## gaseous MoO2Cl2(OH2), name: aquadichlorodioxomolybdenum
binary-encounter-Bethe (BEB) theory on G0W0 levels//ωB97X-D3(BJ) results
remark: not checked against measurements
Maxwell-averaged electron ionisation rate coefficient ⟨σv⟩ at Te = 2 eV: 2.1e-16 m³/s
Maxwell-averaged electron ionisation rate coefficient ⟨σv⟩ at Te = 3 eV: 2.2e-15 m³/s
Maxwell-averaged electron ionisation rate coefficient ⟨σv⟩ at Te = 5 eV: 1.7e-14 m³/s
Maxwell-averaged electron ionisation rate coefficient ⟨σv⟩ at Te = 10 eV: 1e-13 m³/s

## gaseous CrBr2, name: chromium dibromide
G0W0@ωB97X-D3(BJ)//ωB97X-D3(BJ) results
remark: not checked against measurements
binding energy of the occupied level numbered 7 from the HOMO, degenerate sets counted once: 11.6 eV
binding energy of the occupied level numbered 8 from the HOMO, degenerate sets counted once: 11.7 eV
binding energy of the occupied level numbered 9 from the HOMO, degenerate sets counted once: 11.7 eV
binding energy of the occupied level numbered 10 from the HOMO, degenerate sets counted once: 11.8 eV
binding energy of the occupied level numbered 11 from the HOMO, degenerate sets counted once: 12.3 eV
binding energy of the occupied level numbered 12 from the HOMO, degenerate sets counted once: 12.5 eV

## gaseous NbOBr2, name: dibromooxoniobium
binary-encounter-Bethe (BEB) theory on G0W0 levels//ωB97X-D3(BJ) results
remark: not checked against measurements
total EI cross section (70 eV): 14.2 Å²
total EI cross section (100 eV): 13.6 Å²
total EI cross section (200 eV): 10.6 Å²
total EI cross section (500 eV): 6.15 Å²
total EI cross section (1000 eV): 3.71 Å²

## a regular Al atom (as a self-trapping site) near the interface of amorphous Al2O3 on amorphous InGa3Zn2O8, 1.8 Å into the amorphous Al2O3 from interface 1, at a site bonded to 4 O
HSE06 results
remark: one site in one model; shallow levels aren't counted
thermodynamically stable charge state for all Fermi levels in the gap of amorphous InGa₃Zn₂O₈: 0.00 e

## bare α-Al2O3(0001), surface O atom (bonded to 3 Al, and to Ga of the adsorbate; 0.1 Å below the adsorbate-free surface's top heavy atom; one of 3 alike) beside intact adsorbed GaCl3, coverage 0.73 per nm²
r2SCAN on r2SCAN+rVV10 geometries results
Bader atomic charge q(O) in the electronic ground state: -1.58 e
atoms-in-molecules (AIM) charge on O with the core vacancy present and its charge counted: -0.93 e

## electrode reaction [NiCl(H₂O)₅]²⁺ + e⁻ → [NiCl(H₂O)₅]⁺ (aq)
ωB97M-V/SMD//B3LYP-D4 with no outer waters and a literature proton hydration energy results
remark: this method missed its lab check; the method's mean absolute error on like measurements is 0.49 V; spin-contaminated
E°_red (vs. SHE): 3.33 V

## the aqueous cleavage of the Si-O bond of SiF3-OSiH3 (a cluster model of SiO2) by OH⁻, 1 further explicit water, etchant at 1 mol/L, associative path
ωB97M-V/SMD//B3LYP-D4 results
remark: this method missed its lab check; with so few waters the separated reactants lie too high, so the etchant seems too reactive
relative Gibbs energy of the pre-reactive complex (25 °C, separated reactants as zero): 27.5 kJ/mol
G_rel of the intermediate (adduct, 25 °C, separated reactants as reference): -111.1 kJ/mol
Gibbs free energy of TS2 (Si–O bond cleavage with H transfer) relative to the separated reactants at 25 °C: -25.0 kJ/mol
relative free energy of the product complex (PC) at 25 °C, with the sum of the isolated reactants set to zero: -99.8 kJ/mol

## zinc orthostannate [P4₁22], Ba incorporated on the Sn sublattice (BaSn)
DD-RSH-CAM results
shortest Ba–O separation, defect charge 0: 2.37 Å
Δr(Ba) from the lattice site, q = 0: 0.40 Å
shortest Ba–O separation, defect charge -1: 2.37 Å
Δr(Ba) from the lattice site, q = -1: 0.41 Å
shortest Ba–O separation, defect charge -2: 2.39 Å
Δr(Ba) from the lattice site, q = -2: 0.36 Å

## silicon [Fd3̄m], Si-site Hf impurity at the 90-degree Shockley partial dislocation, Burgers vector 1/6⟨112⟩, line along ⟨110⟩, glide plane (111), core structure: glide set, with the single-period reconstruction, one defect per 15.4 Å of line
HSE06 on r2SCAN geometries results
remark: not checked against measurements
equilibrium charge state q at the dislocation core for EF = E_VBM + Eg/2: 0.00 e
most stable charge state in the bulk with the Fermi level at mid-gap: 0.00 e
ε(0/-1) − E_VBM,bulk at the core: 0.75 eV
ε(-1/-2) − E_VBM,bulk at the core: 0.85 eV

## wurtzite AlN [P63mc], B on Al's site next to S on N's site, charge -1
r2SCAN results
average Bader charge of 2 N atoms 1.9 Å from the defect center: -2.31 e
Bader charge of one N atom 2.0 Å from the defect center: -2.32 e
Bader charge of one Al atom 2.8 Å from the defect center: 2.39 e
average Bader charge of 3 Al atoms 3.0 Å from the defect center: 2.37 e
average Bader charge of 4 Al atoms 3.3 Å from the defect center: 2.40 e
average Bader charge of 2 N atoms 4.1 Å from the defect center: -2.40 e

## (1̄11)-oriented HfF₄ surface, ligand transfer F* + HCl → Cl* + HF, which hands Cl to a top Hf atom (originally bonded to 6 F), 1.78 nm² supercell
r2SCAN+rVV10 results
Bader atomic charge of the reacting hafnium atom in the transition-state structure: 2.87 e
Bader atomic charge of the reacting fluorine atom in the transition-state structure: -0.70 e
Bader atomic charge of the reacting hydrogen atom in the transition-state structure: 0.54 e
Bader atomic charge of the reacting chlorine atom in the transition-state structure: -0.51 e

## S at the Ir(111)/N-terminated wurtzite AlN(0001̄) coincidence interface, 1 solute per 0.77 nm², 4:3 surface unit cell match, twist angle 30°, AlN strain 1% and 1%
PBEsol results
remark: the same calculation in r2SCAN missed its lab check; an idealized interface, with no sites tried inside the AlN; the fracture surfaces are metastable; includes a transfer of charge that parted faces wouldn't have
Rice-Wang change in work of separation per solute atom, solute on the AlN fracture surface (negative if embrittling): -2.19 eV

## 4H-SiC [P63mc], C on Si's site next to Cl on C's site, 4H polytype, charge +2, spin 1/2, on the hexagonal site of Si and the quasi-cubic site of C, about Cs symmetry, nucleus: C with 1 C at 1.57 Å and 3 Si at 1.91 to 1.95 Å, 1.57 Å from the atom with the most spin, mean of 2 alike
PBEsol on HSE06 geometries results
isotropic ¹³C hyperfine coupling constant: -9.24 MHz
axial component b of the carbon-13 hyperfine tensor (A∥ = a + 2b): 2.08 MHz
Voronoi spin population of the atom: 0.027 electrons

## reaction Ni(dmap)2* → Ni(dmap)* + dmap* on Al/Ni-terminated NiAl(110) precovered with 11.0 H per nm², 1.64 nm² cell, dmap: 1-dimethylamino-2-propoxide
harmonic transition-state theory on RPBE//rev-vdW-DF2 results
remark: the barrier may be far too high, as the path may not begin at the reactant's lowest pose; the saddle has no imaginary mode on a rigid slab; the surface itself rearranges; a lower path may have been missed; any barrier to entering the layer is left out; DFT didn't follow the whole path; may be too fast, as any rise to the separated fragments isn't counted
log10 of the probability of reaction per impinging gas molecule at 300 °C, provided the layer does not block it: -11.5

## Mo(110), with half a layer of O in threefold hollows (2×1), band of the antisymmetric Mo-O stretch of O bonded to three Mo (the higher in wavenumber of 2 such; 8 modes per cell), 1.1 nm² cell
rev-vdW-DF2 results
remark: not checked against measurements
IR intensity per cell from the dynamic dipole normal to the surface: 0.8 km/mol

## the reaction SiH3Cl* → SiH3* + Cl* on Si-terminated C54-TiSi2(111) precovered with 1.7 C6H6 per nm², 1.82 nm² cell
optB88-vdW//rev-vdW-DF2 results
remark: not checked against measurements; a pose with a barely broken bond is lower; an adsorbed state may be short-lived
reaction energy for separately adsorbed reactants and products: -0.27 eV